| Formula | Symmetry | System | Functional | avg. NN distance r_NN [Å] | Film thickness (nucleus to nucleus) [Å] | Shortest interatomic distance [Å] |
|---|---|---|---|---|---|---|
| (100) tetragonal As₂CdHfO₈ surface | I-4m2, No. 119 | 10.3 Å thin film | GGA-PBEsol | 1.792 | 9.494 | 1.671 |